PBEsol + Boltzmann transport predicts that the Sc-Pt-Ga compound ScPtGa (space group Pnma) (remark: the same calculation in r2SCAN missed its lab check) has a λa at 295 K, electron mean free path from (ρλ)_a/ρph,a of 4.01 nm, an electron mean free path λ along b at 295 K, from the ρλ product and the phonon-limited resistivity of 4.88 nm, an electron mean free path λ along c at 295 K, from the ρλ product and the phonon-limited resistivity of 5.34 nm, an a-axis electron mean free path at 295 K (current-weighted average) of 4.65 nm, a current-weighted electron mean free path along the b axis at 295 K of 5.34 nm and a current-weighted electron mean free path along the c axis at 295 K of 6.09 nm.